ordered Ta0.5Nb0.5C (P4/nmm), 2/2 superlattice by PBEsol => bulk modulus B0 333 GPa
IrRu (P4/mmm) by r²SCAN => bulk modulus B0 360 GPa